Computed values

Compound & Symmetry & System & Method & Remark & Result \\
\hline
a-SiO2 with OH coverage of 4.1 nm⁻² & - & Si atom (in Cl3Si2; bonded to 3 Cl and Si) of the adsorbed product of the step O-H* + (O)2Si(SiCl3)Cl* → (O)3Si(SiCl3)* + HCl (earlier: Si2Cl6 binds at O-H and loses Cl as HCl, then the grafted group loses Cl as HCl to another O-H; SiCl3 = trichlorosilyl), adsorption density 0.69 nm⁻² & r²SCAN on r²SCAN+rVV10 geometries & one small patch, and a learned potential made the glass; the surface is metastable, as it has a lower form; the product may have lower forms & Si Bader charge (ground state) 2.10 e; final-state partial charge on Si from Bader analysis, including the charge of the core hole 1.37 e; extra electrons in the adsorbate's Bader volumes with the core hole relative to the ground state (overestimate of charge transfer) 0.14 \\
beta-Si3N4 & P63/m & H-vacancy pair (H_i–V_Si), net charge -3 e & r2SCAN meta-GGA & - & ⟨q_Bader⟩ over 2 Si atoms at 3.1 Å from the defect centre 3.07 e; ⟨q_Bader⟩ over 2 N atoms at 3.2 Å from the defect centre -2.31 e; ⟨q_Bader⟩ over 2 Si atoms at 3.2 Å from the defect centre 3.07 e \\
bare Si(100), with buckled dimers (p(2×2)) & - & surface Si atom (bonded to 3 Si, and to Ta of the adsorbate; 0.4 Å below the adsorbate-free surface's top heavy atom) beside intact adsorbed TaCl5, coverage 0.85 per nm² & r²SCAN on r²SCAN+rVV10 geometries & partly dissociated, with a bond stretched by over 18%; at best metastable, as a reacted form is lower & Si Bader charge (ground state) -0.19 e; final-state partial charge on Si from Bader analysis, including the charge of the core hole -1.36 e \\
4H-SiC & - & O-N pair (OC–NC), 4H structure, charge state +1, at the carbon site coordinated by 4 silicon atoms at 1.89 Å & r2SCAN meta-GGA & - & QTAIM charge of a single Si atom 3.7 Å away from the defect centre 2.09 e; QTAIM charge of a single C atom 3.7 Å away from the defect centre -2.74 e; QTAIM charge of a single C atom 3.8 Å away from the defect centre -2.73 e; ⟨q_Bader⟩ over 2 C atoms at 4.1 Å from the defect centre -2.73 e; QTAIM charge of a single C atom 4.4 Å away from the defect centre -2.74 e; QTAIM charge of a single C atom 4.8 Å away from the defect centre -2.67 e \\
hexagonal Os & P63/mmc & vacancy-assisted Si migration, on the Os sublattice, in a pair with one Os vacancy & r2SCAN meta-GGA & - & Bader charge on Si at the saddle point 1.05 e; magnetic moment of Si at the transition state 0.0 μ_B; relaxation volume at the saddle point -2.9 Å³; nearest silicon-osmium distance at the transition state 2.33 angstrom \\
pristine NiSi(010) in the Pnma setting with b as the smallest lattice parameter & - & Si atom (bonded to H and 3 C) of intact adsorbed SiHMe3, adsorption density 0.89 nm⁻² & r²SCAN on r²SCAN+rVV10 geometries & the thin slab distorts; the surface is metastable, as it has a lower form & Si Bader charge (ground state) 2.73 e; final-state partial charge on Si from Bader analysis, including the charge of the core hole 1.64 e; extra electrons in the adsorbate's Bader volumes with the core hole relative to the ground state (overestimate of charge transfer) 0.42 \\
a-Al2O3 with OH coverage of 7.2 nm⁻² & - & Si atom (bonded to O and 3 C) of intact adsorbed SiMe3(OEt), adsorption density 0.90 nm⁻² & r²SCAN on r²SCAN+rVV10 geometries & one small patch, and a learned potential made the glass; the surface is metastable, as it has a lower form & Si Bader charge (ground state) 2.88 e; final-state partial charge on Si from Bader analysis, including the charge of the core hole 2.10 e; extra electrons in the adsorbate's Bader volumes with the core hole relative to the ground state (overestimate of charge transfer) 0.08 \\
sinoite (Si2N2O) & - & O-F pair (ON–FO), net charge 0 e & r2SCAN meta-GGA & - & QTAIM charge of a single Si atom 0.6 Å away from the defect centre 2.21 e; QTAIM charge of a single N atom 2.0 Å away from the defect centre -2.29 e; QTAIM charge of a single N atom 2.1 Å away from the defect centre -2.29 e; QTAIM charge of a single Si atom 2.2 Å away from the defect centre 2.44 e; QTAIM charge of a single O atom 2.3 Å away from the defect centre -1.63 e; QTAIM charge of a single Si atom 3.1 Å away from the defect centre 3.16 e \\
HfSiO4 & I41/amd & P on Si's site, charge +1, atom: Si with 4 O at 1.62 to 1.63 Å, 3.6 Å from the defect & r2SCAN meta-GGA & - & net Bader charge on Si in the ground state 3.19 e; change in Si Bader charge relative to the perfect crystal 0.00 e \\
pristine MgO (100) facet & - & Si atom (bonded to 3 Cl and Si, and to O of the surface) of intact adsorbed Si2Cl6, adsorption density 0.71 nm⁻² & r²SCAN on r²SCAN+rVV10 geometries & a bond of the surface opens & Si Bader charge (ground state) 2.41 e; final-state partial charge on Si from Bader analysis, including the charge of the core hole 1.53 e; extra electrons in the adsorbate's Bader volumes with the core hole relative to the ground state (overestimate of charge transfer) 0.29 \\
(111)-oriented CoSi2 with a bare surface ending in the atomic planes Si, Co, Si & - & surface Si atom (bonded to 3 Co and Si, and to N of the adsorbate; 0.1 Å above the adsorbate-free surface's top heavy atom) beside reacted SiH(NMe2)3 (split into C6H18N3Si (on Co and Si) and H (on Co)), adsorption density 0.91 nm⁻² & r²SCAN on r²SCAN+rVV10 geometries & other products may be lower & Si Bader charge (ground state) 0.94 e; final-state partial charge on Si from Bader analysis, including the charge of the core hole 0.04 e \\
hydroxylated m-HfO2(-111) slab with 2.3 singly coordinated and 2.3 bridge-bonded OH groups per nm² of surface & - & Si atom (bonded to 3 Cl and Si) of intact adsorbed Si2Cl6, adsorption density 0.76 nm⁻² & r²SCAN on r²SCAN+rVV10 geometries & partly dissociated, with a bond stretched by over 18%; at best metastable, as a reacted form is lower & Si Bader charge (ground state) 1.98 e; final-state partial charge on Si from Bader analysis, including the charge of the core hole 1.38 e; extra electrons in the adsorbate's Bader volumes with the core hole relative to the ground state (overestimate of charge transfer) 0.17 \\
uncovered (0001) face of ruthenium & - & Si atom (bonded to 2 N and 2 C) of intact adsorbed SiMe2(NMe2)2, adsorption density 0.99 nm⁻² & r²SCAN on r²SCAN+rVV10 geometries & - & Si Bader charge (ground state) 2.89 e \\
tetragonal TiAl3 & I4/mmm & Si substitutional on Al (SiAl), lowest-energy inequivalent site & r2SCAN meta-GGA & - & q_Bader(Si) -1.42 e; magnetic moment on the Si atom 0.0 μ_B; V_rel -3.6 Å³; d_min(Si-Ti) 2.61 angstrom; d_min(Si-Al) 2.88 angstrom \\
uncovered (111) face of rhodium & - & Si atom (in Cl3Si; bonded to 3 Cl, and to Rh of the surface) of reacted SiCl4 (split into Cl3Si (on Rh) and Cl (on Rh)), adsorption density 1.01 nm⁻² & r²SCAN on r²SCAN+rVV10 geometries & other products may be lower & Si Bader charge (ground state) 2.27 e; final-state partial charge on Si from Bader analysis, including the charge of the core hole 1.36 e; extra electrons in the adsorbate's Bader volumes with the core hole relative to the ground state (overestimate of charge transfer) 1.25 \\
bare C54-TiSi2(001) & - & surface Si atom (bonded to 2 Si and 2 Ti, and to O of the adsorbate; 0.1 Å below the adsorbate-free surface's top heavy atom) beside reacted O2 (split into 2 × O (on Si and Ti)), coverage 0.64 per nm² & r²SCAN on r²SCAN+rVV10 geometries & the thin slab distorts; the surface is metastable, as it has a lower form; other products may be lower & Si Bader charge (ground state) 0.32 e; final-state partial charge on Si from Bader analysis, including the charge of the core hole -0.33 e \\